transition-state theory on PBEsol with r2SCAN+rVV10's prefactor predicts that an adsorbed Cu monomer on Au(111) stretched biaxially by 3% (remark: not checked against measurements; the prefactor is assumed, and may be tenfold off) has a rate constant kex(25 °C) per path for exchange with a surface atom of 340 s⁻¹, a rate constant kex(100 °C) per path for exchange with a surface atom of 34000 s⁻¹, a rate constant kex(250 °C) per path for exchange with a surface atom of 6.5e+06 s⁻¹ and a rate constant kex(400 °C) per path for exchange with a surface atom of 1.2e+08 s⁻¹.

transition-state theory on RPBE with r2SCAN+rVV10's prefactor predicts that a single Ga adatom on Cu(110) (remark: the same calculation in r2SCAN+rVV10 missed its lab check on barriers; the prefactor is assumed, and may be tenfold off) has a rate constant kex(25 °C) per path for exchange with a surface atom of 1.3e+08 s⁻¹, a rate constant kex(100 °C) per path for exchange with a surface atom of 9.5e+08 s⁻¹, a rate constant kex(250 °C) per path for exchange with a surface atom of 8.8e+09 s⁻¹ and a rate constant kex(400 °C) per path for exchange with a surface atom of 3e+10 s⁻¹.